Calculated properties

Within DFT-PBEsol, Ni (space group Fm-3m) is found to have an elastic modulus C12 of 185.3 GPa, an elastic modulus C44 of 152.0 GPa, a highest spin moment of any atom of 0.709 μB, a Poisson's ratio (Voigt–Reuss–Hill average) of 0.294, a longitudinal sound velocity vl (polycrystalline) of 6.366 km s⁻¹ and a polycrystalline shear wave velocity of 3.441 km s⁻¹. Experiment gives it a C12 of 154.9 GPa (fcc, 298 K), a C44 of 124.7 GPa (fcc), an ordered moment of 0.6 μB (fcc, for Ni, 0 K, neutron diffraction), a Poisson's ratio of 0.31 (fcc, 298 K), a longitudinal speed of sound of 5850 m/s and a transverse speed of sound of 3.017 km/s (fcc, polycrystal). bcc Fe was studied in DFT-r2SCAN, where its elastic modulus C12 equals 158.4 GPa, its elastic modulus C44 equals 99.66 GPa, its highest spin moment of any atom equals 2.714 μB, its Poisson's ratio (Voigt–Reuss–Hill average) equals 0.338, its longitudinal sound velocity vl (polycrystalline) equals 5.859 km s⁻¹ and its polycrystalline shear wave velocity equals 2.901 km s⁻¹. Experiment gives Fe (Im-3m) a C12 of 136 GPa (bcc, single crystal, 298 K), a C44 of 118 GPa (bcc, single crystal, 298 K), an ordered moment of 2.2 μB (for Fe, polarized neutron diffraction), a Poisson's ratio of 0.29 (Armco iron), a longitudinal speed of sound of 5950 m/s (298 K, electrolytic iron) and a transverse speed of sound of 3240 m/s (293 K).